Calculations on Si_P in zinc-blende GaP (most stable geometry for each charge state) with DD-r2SCAN (remark: not checked against measurements) yield a principal value of the isotropic elastic dipole tensor, P, for q = -1 and EF = E_VBM (positive = expansive) of 2.2 eV. With DD-r2SCAN, we obtain for Se_Ge in Ge-I (most stable geometry for each charge state) a principal value of the isotropic elastic dipole tensor, P, for q = +2 and EF = E_VBM (positive = expansive) of 4.7 eV.